Simulation summary

compound & space group & system & functional & remark & result \\
\hline
monoclinic ZrO2 & P21/c & Fe on Zr's site, net spin 4 μB at charge 0 and 5 μB at charge -1 & r2SCAN + one-dimensional multiphonon theory with HSE06 coupling & the spin is unsure; the host also self-traps holes; from an extrapolated curve; near or past the s-wave limit, so it only shows fast capture; such values missed their lab check badly, and real capture can be far faster & direct non-radiative multiphonon capture cross-section for holes at room temperature, defect initially in charge state -1 2.7e-14 cm² \\
a-InGaZnO₄ functionalized with OH at 6.9 groups/nm² & - & surface Ga atom (bonded to 3 O, and to N of the adsorbate; 1.0 Å below the adsorbate-free surface's top heavy atom) beside the adsorbed product of the step O-Ta(NMe2)4* + H2O → O-Ta(NMe2)3(OH)* + HNMe2 (earlier: Ta(NMe2)5 binds at O-H and loses NMe2 as HNMe2), adsorption density 0.86 nm⁻² & HSE06 ΔSCF on r2SCAN+rVV10 geometries & its lab check passed, but had no case like this; one small patch, and a learned potential made the glass; the surface is metastable, as it has a lower form; the product may have lower forms & Ga 2p3/2 CLS relative to the substrate component 0.22 eV \\